[rev-vdW-DF2] the reaction SiHCl3* → SiCl3* + H* on Ru/Si-terminated CsCl-type RuSi(110) (remark: not checked against measurements): reaction energy at infinite separation of the adsorbed species = -1.30 eV
[r2SCAN+rVV10//rev-vdW-DF2] dissociation step *CCCC → *CCC + *C on the (110) facet of NiAl terminated by both Al and Ni (remark: not checked against measurements): reaction energy at infinite separation of the adsorbed species = -0.06 eV
[optB88-vdW//rev-vdW-DF2] the reaction SiHCl2* → SiCl2* + H* on Si-terminated C54-TiSi2(111) (remark: not checked against measurements): reaction energy at infinite separation of the adsorbed species = -0.07 eV
[optB88-vdW//rev-vdW-DF2] the reaction SiH3SiH2* → SiH3* + SiH2* on Si-terminated Mo3Si(110) (remark: not checked against measurements; an adsorbate has partly split): reaction energy at infinite separation of the adsorbed species = -0.19 eV
[rev-vdW-DF2] reaction Ru(cyclo[C(CHCH3)CHCHCHCH])(EtCp)* → Ru(EtCp)* + cyclo[C(CHCH3)CHCHCHCH]* on Ru(0001) (remark: this method puts whole depositions too far uphill): reaction energy at infinite separation of the adsorbed species = -0.86 eV
[RPBE//rev-vdW-DF2] *CNH → *CN + *H over Rh(111) (remark: not checked against measurements): reaction energy at infinite separation of the adsorbed species = 0.37 eV
[rev-vdW-DF2] CH₃* + O* → CH₂* + OH* on Mo(321) (remark: not checked against measurements): reaction energy at infinite separation of the adsorbed species = 0.70 eV
[RPBE//rev-vdW-DF2] Pt(CH₃)* + O* → Pt(CH₂)* + OH* on Pt(111) (remark: this method puts whole depositions too far uphill): reaction energy at infinite separation of the adsorbed species = 0.22 eV
[r2SCAN+rVV10] bare W(110) surface, reaction Mo(NMe2)4 → Mo(NMe2)3* + NMe2* (Mo(NMe2)4 = tetrakis(dimethylamido)molybdenum) at a full inhibitor layer of acetylacetone (enol) (bound by Hacac → C5H7O2* + ½ H2; 2.7 per nm²), less one molecule per cell,, 1.48 nm² surface unit cell (remark: not checked against measurements): reaction energy before product desorption, relative to the separated reactants = -0.39 eV
[rev-vdW-DF2] AlF₂I_ads → AlF₂_ads + I_ads on aluminum-terminated Al₃Ta(110) (remark: this method puts whole depositions too far uphill): reaction energy at infinite separation of the adsorbed species = 0.52 eV
[rev-vdW-DF2] surface dissociation step SiH₂Cl* + * → SiHCl* + H* on Ni/Si-terminated NiSi(111) (remark: not checked against measurements): reaction energy at infinite separation of the adsorbed species = -0.50 eV
[rev-vdW-DF2//r2SCAN+rVV10] a-Al₂O₃ with a surface OH coverage of 7.2 per nm², reaction O-H* + MoCl5 → O-MoCl4* + HCl at a full inhibitor layer of 1-octanethiol (bound by OctSH + OH* → C8H17S* + H2O; 4.5 per nm²), 1.11 nm² surface unit cell (remark: not checked against measurements; one patch of a glass that a learned potential made; the separated products may be too high; the slab has a lower form): net reaction energy with reactants and products at infinite separation = 0.75 eV
[r2SCAN+rVV10] bare monoclinic HfO2(001), etch step (*Cl)3(*O)(*OH)HfCl → the surface without it + HfCl4(g) (HfCl4 leaving; once the site has reacted with 4 HCl), 1.06 nm² cell (remark: not checked against measurements; the surface is metastable, as it has a lower form): net reaction energy after product desorption = 1.75 eV, E_des of the gaseous product = 2.73 eV
[r2SCAN+rVV10//rev-vdW-DF2] ligand dissociation step AlH(acac)(ad) → AlH(ad) + acac(ad) on the Al/Co-terminated (110) face of CoAl, acac: acetylacetonate (remark: this method puts whole depositions too far uphill; the slab's lower magnetic state isn't used): reaction energy at infinite separation of the adsorbed species = 1.01 eV
[RPBE//rev-vdW-DF2] the reaction SiCl2N(CH3)2* → SiClN(CH3)2* + Cl* on Si-terminated IrSi(011) (axes b < a < c) (remark: not checked against measurements): reaction energy at infinite separation of the adsorbed species = -0.63 eV
[RPBE//rev-vdW-DF2] HCO* → CH* + O* on the Si-terminated (101̄1) surface of hexagonal MoSi₂ (remark: not checked against measurements): reaction energy at infinite separation of the adsorbed species = -1.14 eV